| compound | symmetry | method | result |
|---|---|---|---|
| triclinic Fr4PdP2O8 | P-1 | r2SCAN+SOC | valence spin splitting 0.00 meV; valence spin splitting coefficient α 0.00 eV Å; conduction spin splitting 0.00 meV; conduction spin splitting coefficient α 0.00 eV Å |
| monoclinic C14H17NO3 | Cc | r2SCAN+SOC | valence spin splitting 0.00 meV; conduction spin splitting 0.00 meV |